DFT results

gas-phase reaction MoOF4 + Si(OH)(OSiH3)3 → MoO(OH)F3 + SiF(OSiH3)3, second reactant: a molecular model of a lone silanol; surface modeled: silica / transition-state theory with Eckart tunneling on ωB97M-V//ωB97X-D3(BJ) (remark: not checked against measurements) / log10 of the bimolecular rate constant in cm³/(molecule·s) at 100 °C (high-pressure limit): -18.9 / log10 of the bimolecular rate constant in cm³/(molecule·s) at 200 °C (high-pressure limit): -18.5 / log10 of the bimolecular rate constant in cm³/(molecule·s) at 300 °C (high-pressure limit): -18.1 / log10 of the bimolecular rate constant in cm³/(molecule·s) at 400 °C (high-pressure limit): -17.9
4H-silicon carbide, N interstitial defect, 4H polytype, charge +2, spin 1/2, about Cs symmetry, nucleus: C with 4 Si at 1.84 to 1.90 Å, 2.73 Å from the atom with the most spin, mean of 2 alike / r2SCAN on HSE06 geometries / Voronoi spin population of the atom: 0.025 electrons
gas-phase dissociative electron attachment e⁻ + CuCp → Cu + Cp⁻ / r2SCAN-D4//ωB97X-D3(BJ) (remark: not checked against measurements) / thermodynamic threshold (T = 0 K): 0.53 eV
bare (111)-oriented Cu2O surface, ordered monolayer of the phosphonic acid C11H23O3P (R-PO(OH)2 → RPO3H* + H*, R = undec-10-enyl, H* on a surface anion), coverage 4.84 molecules nm⁻², 3 per surface cell / r2SCAN+rVV10 on rev-vdW-DF2 geometries (remark: this kind of calculation missed its lab check; such changes were mostly too negative; a non-stoichiometric surface may be more stable; not every molecule is bonded to the surface; protons moved, so the layer isn't quite the equation's product; includes a rearrangement of the surface) / ΔWF upon coating (vacuum-level offset, band bending not included): -0.78 eV
the gas-phase dissociative ionization e⁻ + SiMe2(NH2) → SiMe2 + NH2⁺ + 2 e⁻ / r2SCAN-D4//ωB97X-D3(BJ) (remark: not checked against measurements) / thermodynamic threshold (T = 0 K): 14.67 eV
In3AlAs4 (P-43m), Sb on In's site, an ordered alloy / r2SCAN+rVV10 with HSE06 band edges / zero-phonon line (ZPL) for hole capture at q = +1: 0.61 eV / Franck–Condon relaxation energy on hole trapping by the +1 charge state: 0.16 eV / average phonon energy for hole capture in charge state +1: 26 meV / HR factor S, lower limit (h⁺ capture, charge state +1): 6.1 / crossing-point barrier for nonradiative multiphonon hole capture by the center in charge state +1: 0.32 eV / emission FWHM at 300 K for hole capture in charge state +1: 0.22 eV
H/Si(001)-(2×1), H-covered everywhere but the reaction site, reaction SiH3Cl(g) → SiH2Cl* + H* (dissociative adsorption) at the two atoms of one dimer (bare Si and bare Si), A = 2.36 nm² per surface cell / transition-state theory on HSE06-D3(BJ)//r2SCAN+rVV10 with a CCSD(T) cluster correction (remark: r2SCAN+rVV10 missed its lab check on barriers) / log10 r (r in s⁻¹ per free site), from the gas phase at 1 Torr and 400 °C: 2.6 / log10 r (r in s⁻¹ per free site), from the gas phase at 1 Torr and 600 °C: 2.4 / log10 r (r in s⁻¹ per free site), from the gas phase at 1 Torr and 800 °C: 2.3 / log10 r (r in s⁻¹ per free site), from the gas phase at 1 Torr and 1000 °C: 2.3 / base-10 logarithm of the rate constant (s⁻¹) at 400 °C, with the adsorbed state as the initial state: 11.1 / base-10 logarithm of the rate constant (s⁻¹) at 600 °C, with the adsorbed state as the initial state: 11.4
clean (100)-oriented TiN surface, bis(ethylbenzene)molybdenum adsorbed on a full inhibitor layer of acetylacetone (enol) (bound by Hacac → C5H7O2* + ½ H2; 3.4 per nm²), A = 1.78 nm² per cell / transition-state theory on rev-vdW-DF2//r2SCAN+rVV10 (remark: not checked against measurements; with estimated vibrations) / log10[k_des,mol (s⁻¹)] at 150 °C: 12.8
amorphous In-Ga-Zn oxide (In:Ga:Zn = 3:1:1), In atom (bonded to 6 O at 2.10 to 2.28 Å), defect-free, quenched sample 3 / r2SCAN with semicore states (remark: such values missed their lab check, which had only other elements; a learned potential made the glass) / ¹¹⁵In quadrupole coupling C_Q (eQV_zz/h): -222 MHz
the aqueous equilibrium [Sn(HO2)(OH)3(H2O)2] ⇌ [Sn(HO2)(OH)4(H2O)]⁻ + H⁺, ligand, in any protonation state: peroxide / ωB97M-V/SMD//B3LYP-D4 with 12 explicit outer waters plus a DLPNO-CCSD(T) correction found without them (remark: the same calculation in ωB97M-V/SMD missed its lab check; the method's mean absolute error on like measurements is 1.9 log units) / pK_a at 25 °C: 4.1
gas-phase reaction Y(NEtMe)3 + H2O → Y(NEtMe)2(OH) + HNEtMe / r2SCAN-D4//ωB97M-V (remark: not checked against measurements; the saddle lies below the separated products; the reactants first form a complex; the barrier from the reactants' complex may be much higher) / single-step enthalpy barrier at 298 K from separated reactants: -92.0 kJ/mol
bare C54-TiSi2(001), B atom (bonded to 4 H and B) of intact adsorbed B2H6, coverage 0.64 per nm² / r2SCAN ΔSCF on r2SCAN+rVV10 geometries (remark: not checked against measurements; the thin slab distorts; the surface is metastable, as it has a lower form; at best metastable, as a reacted form is lower) / initial-state contribution to the B 1s core-level shift relative to B bonded to 4 H and B in gas-phase B2H6 (work function of the adsorbate-free surface added): 0.13 eV
gas-phase reaction [CuH]2 → 2 CuH / a collision-limit estimate on PBE0-D3(BJ) (remark: not checked against measurements) / maximum possible log10 k∞ at 200 °C, k∞ in s⁻¹: 1.6 / maximum possible log10 k∞ at 300 °C, k∞ in s⁻¹: 3.9 / maximum possible log10 k∞ at 400 °C, k∞ in s⁻¹: 5.6
reaction Ru(Me-amd)2(CO)2(g) + SiH3CH3(g) → RuSi(s) + 2 CH3NCCH2(g) + 2 HCN(g) + 2 CO(g) + 4 H2(g) + CH4(g), Me-amd: N,N'-dimethylacetamidinate / CCSD(T) with measured sublimation enthalpies and rev-vdW-DF2's formation energy of the solid / enthalpy of reaction at 298 K: 5.41 eV
reaction RhCp(CO)2* + O* → RhCp(CO)* + CO2* on Rh(111) precovered with 5.1 O per nm², in-plane cell area 1.57 nm² / optB88-vdW//rev-vdW-DF2 (remark: the same calculation in rev-vdW-DF2 missed its lab check on clean surfaces' barriers; the barrier may be too high, as the path starts above the reactants' lowest state; the clean surface's cell may differ in width) / change in transition-state energy from the clean surface, with both energies relative to the gas: 1.00 eV
reaction NbBr4(g) + e⁻ → NbBr3⁺(g) + Br⁻(g) + e⁻ / B2GP-PLYP-D3(BJ)//ωB97X-D3(BJ) (remark: not checked against measurements) / thermodynamic threshold (T = 0 K): 8.02 eV
amorphous oxide with a metal composition of In:Ga:Zn = 1:4:1, O atom (bonded to 3 Ga; 2.98 Å from the defect) at an O vacancy (charge 0; the missing O was bonded to 1 In and 2 Ga; nearest metals In at 1.1 Å, Ga at 1.5 Å, Ga at 3.2 Å, Ga at 3.3 Å and Ga at 3.4 Å) / HSE06 on r2SCAN geometries (remark: such values missed their lab check; a learned potential made the glass; includes a lasting rearrangement of the glass) / ¹⁷O quadrupole coupling C_Q (eQV_zz/h): 6.87 MHz
a-InGaZnO4 at a low density of 5.24 g/cm³, O atom (bonded to 1 In and 2 Zn; to 1 In, 2 Ga and 1 Zn without the defect; 2.81 Å from the defect) at an O vacancy (charge 0; the missing O was bonded to 2 In and 2 Zn; nearest metals In at 2.1 Å, In at 2.1 Å, Zn at 2.5 Å, Zn at 2.6 Å and Ga at 3.7 Å) / HSE06 on r2SCAN geometries (remark: such values missed their lab check; a learned potential made the glass; includes a lasting rearrangement of the glass) / ¹⁷O quadrupole coupling C_Q (eQV_zz/h): 4.45 MHz
hydrogenated amorphous silicon carbonitride (SiCN:H) with 21% H (modelled as Si46N32C26H28), reaction Si-H + H2O → Si-OH + H2 of one molecule with one Si-H bond, at one 1.49 Å bond picked as typical, with the attacked Si bonded to 1 H, 1 N and 2 C, and the leaving H to 1 Si / PBE0-D3(BJ) on r2SCAN+rVV10 geometries (remark: barely checked against measurements; the glass is a bond-switching model; this glass's gap and easiest reactions may be those of defects; probably about 0.2 eV too low, to judge by coupled cluster on molecules) / barrier height ΔE‡ relative to the infinitely separated molecule and glass: 1.45 eV
amorphous indium-zinc oxide (1:2 In:Zn), O atom (bonded to 1 In and 3 Zn; 3.02 Å from the defect) at interstitial H (charge -1; as H on metal; nearest metals Zn at 1.6 Å, In at 2.0 Å, Zn at 2.3 Å, Zn at 2.8 Å and In at 3.3 Å) / LAK on r2SCAN geometries (remark: such values missed their lab check; a learned potential made the glass; usually not the lowest form at this charge) / ¹⁷O quadrupole coupling C_Q (eQV_zz/h): -2.29 MHz
pristine Ru(0001), reaction [C2H3O2]* + Ti(NMe2)4 → NMe2* + [C2H3O2]Ti(NMe2)3* (Ti(NMe2)4 = tetrakis(dimethylamido)titanium) at a full inhibitor layer of acetic acid (bound by AcOH → C2H3O2* + ½ H2; 7.6 per nm²), A = 1.57 nm² per cell / rev-vdW-DF2//r2SCAN+rVV10 (remark: not checked against measurements; a surface atom is drawn up, over an unknown barrier; from a constrained structure, not a true saddle; its electronic state is in doubt) / transition-state energy referenced to the reactants at infinite separation: 5.88 eV / ETS − EIS, with the adsorbed state as initial state (IS): 6.35 eV
amorphous oxide with a metal composition of In:Ga:Zn = 2:1:2, In atom (neighbours O at 2.14, 2.21, 2.24, 2.26 and 2.26 Å; nearest metal Zn at 2.95 Å; 4.81 Å from the defect) at an O vacancy holding one H (charge 0; as H on metal; the missing O was bonded to 3 In and 1 Ga; nearest metals Ga at 1.8 Å, In at 2.4 Å, In at 2.5 Å, In at 2.6 Å and Ga at 3.4 Å) / LAK on r2SCAN geometries (remark: a learned potential made the glass; it may ionize in a larger cell; this form is never the stable one in HSE06) / integrated s spin density within the atom's PAW sphere: 0.001 electrons / np↑ − np↓ within the atomic PAW sphere: 0.001 electrons / d contribution to the atomic spin moment inside the PAW sphere: 0.000 electrons
amorphous In-Ga-Zn oxide (In:Ga:Zn = 10:1:1), O atom (bonded to 3 In and 1 Zn at 1.98 to 2.39 Å), defect-free, quenched sample 1 / DFT-r2SCAN (remark: such values missed their lab check; a learned potential made the glass) / ¹⁷O quadrupole coupling C_Q (eQV_zz/h): -2.18 MHz / electric field gradient asymmetry parameter: 0.25
aqueous one-electron redox couple [Mn(OH)2(H2O)4]⁺, H⁺/[Mn(OH)(H2O)5]⁺ / r2SCAN-D4/SMD//B3LYP-D4 with no outer waters (remark: the same calculation in ωB97M-V/SMD missed its lab check; the method's mean absolute error on like measurements is 0.26 V) / standard reduction potential E° versus the standard hydrogen electrode: 0.50 V
crystalline Si3Ge (P-4m2) with 2.5×10²⁰ cm⁻³ of As impurities at 0.694% Si-site occupancy, ordered alloy, periodic array of neutral dopants, site beside 2 Si and 2 Ge, at the undoped r2SCAN lattice, site symmetry mm2, no spin-orbit coupling / LAK on r2SCAN geometries (remark: not checked against measurements; another form is close in energy, and other methods may prefer it) / energy of the conduction valley at 0.33 of the way from Γ to Z relative to the band edge (undoped host): 0.156 eV / change on doping in the energy of the conduction valley at 0.33 of the way from Γ to Z relative to the band edge: -0.015 eV
amorphous phase of HfSiO4, one Ne atom, at the minimum-energy site of one simulation cell, centre 3.04 Å from the closest atom of the guest-free glass, closest contact Ne···O = 3.05 Å / PBE0-D3(BJ) on r2SCAN+rVV10 geometries (remark: not checked against measurements; a learned potential made the glass) / energy of solution from the gas phase (negative if energetically favourable): -0.11 eV
β-Si3N4(0001) bearing 6.0 NH2 groups and 6.0 NH groups per nm², reaction N-Hf(C5H5)(NMe2)2* + NH3 → N-Hf(C5H5)(NH2)(NMe2)* + HNMe2 (co-reactant's ligand exchange; following N-H* + HfCp(NMe2)3 → N-Hf(C5H5)(NMe2)2* + HNMe2; the grafted Hf is bonded to one NH of the surface), A = 1.50 nm² per surface cell / transition-state theory on RPBE//r2SCAN+rVV10 (remark: r2SCAN+rVV10 missed its lab check on barriers) / log10 r (r in s⁻¹ per free site), from the gas phase at 1 Torr and 100 °C: -12.0 / log10 r (r in s⁻¹ per free site), from the gas phase at 1 Torr and 200 °C: -9.0 / log10 r (r in s⁻¹ per free site), from the gas phase at 1 Torr and 300 °C: -7.0 / log10 r (r in s⁻¹ per free site), from the gas phase at 1 Torr and 400 °C: -5.6
wz-AlN:Mg,Ge with 25% Mg and 25% Ge as percentages of all cation sites, zero pressure, one Al24Mg12Ge12N48 SQS / DFT-r2SCAN / static dielectric constant perpendicular to c at fixed strain: 8.54 / clamped static relative permittivity along the c axis: 9.68
gas-phase reaction CoCp(CO)2 + SiH(NH2)3 → CoH(CO)2 + Si(NH2)3(cyclo[CHCHCHCHCH]), second reactant: a molecular model of a hydride on nitride; surface modeled: silicon nitride / PW6B95-D3(BJ)//ωB97X-D3(BJ) (remark: not checked against measurements; the saddle lies below the separated products; another of the model's groups binds in the highest saddle, which may lie too low) / H(TS) − H(separated reactants) at 298 K on the triplet (S = 1) surface: 116.8 kJ/mol
hydrolytic cleavage of the zirconium–oxygen bond of the ZrO2 model compound ZrF3-OZr(OH)3 by H2O in an aqueous medium, neat H₂O, hydrolytic route, 3 added explicit H₂O / LC-ωPBE-D3(BJ)/SMD//B3LYP-D4 (remark: this method missed its lab check; the change with temperature is unreliable; the metal has fewer neighbors than in many solids, so may react far more easily than its film; the metal may hold too few waters; ωB97M-V's barriers on metals are below measured ones; forms with a further bridge, which can be much lower, were left out) / decadic logarithm of the Eyring–Polanyi rate per bond in s⁻¹ at 80 °C in neat water: 5.7 / decadic logarithm of the Eyring–Polanyi rate per bond in s⁻¹ at 160 °C in neat water: 6.9
gaseous TaF4(CO), name: carbonyltetrafluorotantalum / ωB97M-V//ωB97X-D3(BJ) (remark: not checked against measurements) / IP_ad: 7.27 eV
one added water molecule (whole or as two hydroxyls) in amorphous In-Zn oxide (In:Zn = 1:3), Fermi level at the conduction band minimum, against water vapour / HISS (remark: a learned potential made the glass; not checked against measurements, and a related check on crystals missed; without dispersion; the sites that gave a value needn't be typical) / standard deviation over sites beside voids of the formation energy (charge 0, as a whole molecule): 0.35 eV